{"formula": "Er-substituted Pbca Hf0.5Zr0.5O2 (antipolar orthorhombic), Er/(all cations) = 6.25%, compensating O vacancy site fraction = 1.56%", "case": "Hf15Zr15Er2O63 SQS supercell, one configuration, matched to the polar phase's (001) plane at +2% biaxial strain, own lowest-energy orientation", "xc": "r²SCAN", "remark": "not checked against measurements", "energy above the polar Pca2_1 film [meV per formula unit]": -16.7}
{"formula": "Ba-substituted Pbca ZrO2 (antipolar orthorhombic), Ba/(all cations) = 6.25%, compensating O vacancy site fraction = 3.12%", "case": "Zr30Ba2O62 SQS supercell, one configuration, matched to the polar phase's (111) plane at +2% biaxial strain, own lowest-energy orientation", "xc": "GGA-PBEsol", "remark": "not checked against measurements; the polar phase is strongly distorted", "energy above the polar Pca2_1 film [meV per formula unit]": -1.5}
{"formula": "t-ZrO2:Nd (P42/nmc) with 6.25% Nd on the cation sublattice and 1.56% charge-compensating V_O on the O sublattice", "case": "Zr30Nd2O63 SQS supercell, one configuration, matched to the polar phase's (111) plane at +2% biaxial strain, own lowest-energy orientation", "xc": "GGA-PBEsol", "remark": "the same calculation in r2SCAN+rVV10 missed its lab check; the tetragonal cell is distorted, and is tetragonal only on average", "energy above the polar Pca2_1 film [meV per formula unit]": -14.1}
{"formula": "Sn-doped polar orthorhombic ZrO2 (Pca2₁) with Sn on 6.25% of cation sites", "case": "Zr30Sn2O64 SQS supercell, one configuration, matched to the polar phase's (001) plane at +2% biaxial strain, own lowest-energy orientation", "xc": "GGA-PBEsol", "remark": "not checked against measurements", "energy above the polar Pca2_1 film [meV per formula unit]": -11.0}
{"formula": "Pca2₁ Hf0.5Zr0.5O2 with 3.12% Sr on cation sites, compensated by vacancies on 1.56% of O sites", "case": "Zr16Hf15SrO63 SQS supercell, one configuration, matched to the polar phase's (111) plane at 0% biaxial strain, own lowest-energy orientation", "xc": "GGA-PBEsol", "remark": "not checked against measurements", "energy above the polar Pca2_1 film [meV per formula unit]": 0.0}
{"formula": "t-ZrO2:Gd (P42/nmc) with 12.5% Gd on the cation sublattice and 3.12% charge-compensating V_O on the O sublattice", "case": "Zr28Gd4O62 SQS supercell, one configuration, matched to the polar phase's (111) plane at 0% biaxial strain, own lowest-energy orientation", "xc": "HSE06 on r2SCAN+rVV10 geometries", "remark": "the same calculation in r2SCAN+rVV10 missed its lab check; a more distorted form of the stress-free polar phase is lower; the tetragonal cell is distorted, and is tetragonal only on average", "energy above the polar Pca2_1 film [meV per formula unit]": -41.0}
{"formula": "tin-doped o-Hf0.5Zr0.5O2 (Pbcn), dopant content 6.25% of cation sites", "case": "Hf15Zr15Sn2O64 SQS supercell, one configuration, matched to the polar phase's (001) plane at -2% biaxial strain, own lowest-energy orientation", "xc": "GGA-PBEsol", "remark": "not checked against measurements", "energy above the polar Pca2_1 film [meV per formula unit]": 27.6}
{"formula": "t-HfO2:Lu (P42/nmc) with 6.25% Lu on the cation sublattice and 1.56% charge-compensating V_O on the O sublattice", "case": "Hf30Lu2O63 SQS supercell, one configuration, matched to the polar phase's (111) plane at -2% biaxial strain, own lowest-energy orientation", "xc": "HSE06 on r2SCAN+rVV10 geometries", "remark": "the same calculation in r2SCAN+rVV10 missed its lab check; the tetragonal cell is distorted, and is tetragonal only on average", "energy above the polar Pca2_1 film [meV per formula unit]": 8.7}